| Compound | Case | Method | Remark | XPS chemical shift of Ru 3d5/2 from the substrate component [eV] | Initial-state contribution to the Ru 3d5/2 core-level shift relative to the substrate peak [eV] | Final-state contribution to the Ru 3d5/2 core-level shift relative to the substrate peak [eV] |
|---|---|---|---|---|---|---|
| bare RuAl(110) | surface Ru atom (bonded to 6 Al and 4 Ru, and to Ti of the adsorbate; 0.1 Å below the adsorbate-free surface's top heavy atom) beside reacted TiCl4 (split into Cl3Ti (on Al and Ru) and Cl (on Al and Ru)), coverage 1.00 per nm² | r2SCAN ΔSCF on r2SCAN+rVV10 geometries | its lab check passed, but had no case like this; other products may be lower | 0.46 | 0.19 | 0.27 |